Calculated properties

Compound	Symmetry	Case	Method	Remark	Quadrupole coupling eQVzz/h of ²⁷Al [MHz]	Net spin on the atom (in its Voronoi cell) [electrons]
theta-Al2O3	C2/m	F on O's site next to Mg on Al's site, charge +1, spin 1/2, on the O site with 3 Al at a mean 1.83 Å and the Al site with 6 O at a mean 1.93 Å, about C1 symmetry, nucleus: Al with 6 O at 1.87 to 1.98 Å, 1.98 Å from the atom with the most spin	DD-PBE0 on HSE06 geometries	HSE06, which gave the structure, may spread the hole too far	5.16	-0.006
w-AlN	-	Si-on-Al substitution complexed with a Li-on-Al substitution, charge 0, spin 1/2, about C1 symmetry, nucleus: Al with 4 N at 1.87 to 1.91 Å, 1.89 Å from the atom with the most spin, the lower in isotropic coupling's size of 2 such	PBEsol on HSE06 geometries	-	5.16	-0.001